vdW-DF-cx run on Rb2ZrCl6 in R-3 (remark: without LO-TO splitting) finished: top zone-centre optical mode = 328 cm-1
HSEsol run on Tl7Sn3 in C2/m, no. 12 finished: computed band gap = 0.00 eV
OFR2 run on MgZn2Se3 in P63mc, no. 186 finished: direction-averaged hole mass mh (harmonic mean) = 0.364 m_0
DFT (r2SCAN) run on Pd3InSnBi in R3, no. 146, on the lattice of Au3InSnBi finished: mean NN distance = 2.839 Å, average Pd-site bond length (8 nearest neighbors) = 2.955 Å
hybrid DFT (HSE06) run on Rh2PtNiAl4 in R-3m, no. 166, +1.5% shear strain between [1-100] and [0001] finished: computed band gap = 0.00 eV
DFT (PBEsol) run on PtCo2Al in I-4m2, no. 119 finished: bulk elastic modulus = 213 GPa
DFT (LDA) run on Cs2PtP2 in Cmcm finished: computed band gap = 0.47 eV
DFT (r2SCAN) run on La4Al3GaO12 in P-1, no. 2 finished: computed Eg (direct) = 4.459 eV
TM run on Y4HfRu in P4/mmm, no. 123 finished: average DOS within approximately ±0.2 eV of the Fermi level = 1.238 states/eV per atom
DFT (PBEsol) run on Mg4HgZnTe6 in P3m1, no. 156 finished: frequency of the lowest Γ-point optical mode (negative values denote imaginary frequencies) = 16.90 cm-1
DFT (PBEsol) run on CdAl2O4 in P-42m finished: C33 = 170.3 GPa, C44 = 33.24 GPa, VRH Poisson's ratio = 0.346
DFT (r2SCAN) run on BaCuYSe3 in P21/m, no. 11 finished: effective mass of electrons = 0.53 m_0